{"formula": "4H-SiC", "case": "Re_Si defect, 4H polytype, charge -1, on the Si site with 4 C at 1.89 to 1.90 Å, atom: C with 3 Si at 1.83 Å and 1 Re at 2.03 Å, 2.0 Å from the defect", "xc": "r2SCAN ΔSCF", "remark": "such values missed their lab check", "core-level C 1s binding-energy shift (relative to the same site in the perfect crystal) [eV]": -0.91, "core-level C 1s binding-energy shift (relative to the mean over C's sites in the perfect crystal) [eV]": -0.93, "initial-state part of the C 1s shift (relative to the same site in the perfect crystal) [eV]": -0.73, "final-state (screening) part of the C 1s shift (relative to the same site in the perfect crystal) [eV]": -0.18}
{"formula": "amorphous InGaZnO4 with a surface OH density of 6.9 nm⁻²", "case": "C atom (in C12H29N3Ta; bonded to 2 H, N and C; one of 4 alike) of the adsorbed product of the step O-H* + Ta(NtBu)(NEt2)3 → O-Ta(NtBu)(NEt2)2* + HNEt2, coverage 0.86 × 10¹⁴ cm⁻²", "xc": "PBEsol ΔSCF on r2SCAN+rVV10 geometries", "remark": "not checked against measurements; one small patch, and a learned potential made the glass; the surface is metastable, as it has a lower form; the product may have lower forms", "core-level C 1s binding-energy shift (relative to C bonded to 2 H, N and C in gaseous Ta(NtBu)(NEt2)3, a mean over 6 such atoms) [eV]": -0.64}
{"formula": "bare amorphous HfO2", "case": "C atom (in C3H9Si; bonded to 3 H and Si; C-Si 1.90 Å) of reacted SiMe3Cl (split into C3H9Si (on O) and Cl (on Hf)), coverage 0.84 per nm²", "xc": "PBEsol ΔSCF on r2SCAN+rVV10 geometries", "remark": "not checked against measurements; one small patch, and a learned potential made the glass; other products may be lower", "core-level C 1s binding-energy shift (relative to C bonded to 3 H and Si in gaseous SiMe3Cl) [eV]": -0.64}
{"formula": "amorphous Al2O3 bearing 7.2 fluorine atoms per square nanometer", "case": "C atom (bonded to 2 O) of intact adsorbed CO2, coverage 0.90 × 10¹⁴ cm⁻²", "xc": "r2SCAN ΔSCF on r2SCAN+rVV10 geometries", "remark": "not checked against measurements; one small patch, and a learned potential made the glass; the surface is metastable, as it has a lower form; less sure, as electrons probably drifted into a level that the hole pulls down", "core-level C 1s binding-energy shift (relative to C bonded to 2 O in gaseous CO2) [eV]": 0.83, "final-state (screening) part of the C 1s shift (relative to C bonded to 2 O in gaseous CO2) [eV]": -1.36}
{"formula": "α-cristobalite SiO2(101) with 4.9 single silanols per nm²", "case": "C atom (bonded to 3 H and C; one of 4 alike) of intact adsorbed Hf(OEt)4, coverage 0.61 per nm²", "xc": "r2SCAN ΔSCF on r2SCAN+rVV10 geometries", "remark": "not checked against measurements; at best metastable, as a reacted form is lower", "core-level C 1s binding-energy shift (relative to C bonded to 3 H and C in gaseous Hf(OEt)4) [eV]": -0.26, "initial-state part of the C 1s shift (relative to C bonded to 3 H and C in gaseous Hf(OEt)4) [eV]": 0.29}
{"formula": "(111)-oriented bixbyite Y2O3 with a bare surface", "case": "C atom (in C5HF6O2; bonded to H and 2 C) of reacted hexafluoroacetylacetone (enol) (split into C5HF6O2 (on Y) and H (on O)), coverage 0.52 × 10¹⁴ cm⁻²", "xc": "r2SCAN ΔSCF on r2SCAN+rVV10 geometries", "remark": "not checked against measurements; other products may be lower; less sure, as electrons probably drifted into a level that the hole pulls down", "core-level C 1s binding-energy shift (relative to C bonded to H and 2 C in gaseous Hhfac) [eV]": -1.42, "final-state (screening) part of the C 1s shift (relative to C bonded to H and 2 C in gaseous Hhfac) [eV]": -1.30}
{"formula": "clean (110) surface of GaAs", "case": "C atom (bonded to 3 H and Al, and to Ga of the surface) of intact adsorbed AlMe3, coverage 0.74 × 10¹⁴ cm⁻²", "xc": "PBEsol ΔSCF on r2SCAN+rVV10 geometries", "remark": "not checked against measurements", "core-level C 1s binding-energy shift (relative to C bonded to 3 H and Al in gaseous AlMe3) [eV]": -0.58}
{"formula": "chlorinated rutile TiO2(110), with 2.6 terminal Cl and 2.6 bridging Cl per nm²", "case": "C atom (bonded to 3 H and O) of intact adsorbed MeOH, coverage 0.87 × 10¹⁴ cm⁻²", "xc": "r2SCAN ΔSCF on r2SCAN+rVV10 geometries", "remark": "not checked against measurements", "core-level C 1s binding-energy shift (relative to C bonded to 3 H and O in gaseous MeOH) [eV]": 0.11, "initial-state part of the C 1s shift (relative to C bonded to 3 H and O in gaseous MeOH) [eV]": 1.84, "final-state (screening) part of the C 1s shift (relative to C bonded to 3 H and O in gaseous MeOH) [eV]": -1.73}
{"formula": "adsorbate-free W(110)", "case": "C atom (bonded to H, 2 C and Co; one of 5 alike) of intact adsorbed CoCp(CO)2, coverage 0.88 × 10¹⁴ cm⁻²", "xc": "RPBE ΔSCF on r2SCAN+rVV10 geometries", "remark": "not checked against measurements; at best metastable, as a reacted form is lower", "core-level C 1s binding-energy shift (relative to C bonded to H, 2 C and Co in gaseous CoCp(CO)2, after adding the adsorbate-free surface's work function) [eV]": -1.59}
{"formula": "bare β-Si3N4(10-10)", "case": "C atom (bonded to H and 2 C; one of 5 alike) of intact adsorbed aniline, coverage 0.76 per nm²", "xc": "PBEsol ΔSCF on r2SCAN+rVV10 geometries", "remark": "not checked against measurements; at best metastable, as a reacted form is lower; a bond of the surface opens; less sure, as electrons probably drifted into a level that the hole pulls down", "core-level C 1s binding-energy shift (relative to C bonded to H and 2 C in gaseous aniline, a mean over 5 such atoms) [eV]": 1.46}
{"formula": "Si0.5Ge0.5(100)(2×1) surface with one hydrogen atom bonded to each end of every dimer", "case": "C atom (in C4H9O; bonded to O and 3 C) of reacted tBuOH (split into C4H9O (on Si) and H (on Ge)), coverage 0.82 × 10¹⁴ cm⁻²", "xc": "PBEsol ΔSCF on r2SCAN+rVV10 geometries", "remark": "not checked against measurements; one random arrangement of the alloy; other products may be lower", "core-level C 1s binding-energy shift (relative to C bonded to O and 3 C in gaseous tBuOH) [eV]": -0.92}
{"formula": "bare Mo(110)", "case": "C atom (bonded to 3 H and C; one of 6 alike) of intact adsorbed 2,2,6,6-tetramethyl-3,5-heptanedione (enol), coverage 0.65 per nm²", "xc": "r2SCAN ΔSCF on r2SCAN+rVV10 geometries", "remark": "not checked against measurements", "core-level C 1s binding-energy shift (relative to C bonded to 3 H and C in gaseous Hthd, a mean over 6 such atoms, after adding the adsorbate-free surface's work function) [eV]": -0.84, "initial-state part of the C 1s shift (relative to C bonded to 3 H and C in gaseous Hthd, a mean over 6 such atoms, after adding the adsorbate-free surface's work function) [eV]": 1.16, "final-state (screening) part of the C 1s shift (relative to C bonded to 3 H and C in gaseous Hthd, a mean over 6 such atoms, after adding the adsorbate-free surface's work function) [eV]": -2.00}